HSE06 predicts that KV(HPO4)(PO4) (Pc) has an Eg (HSE06) of 2.98 eV.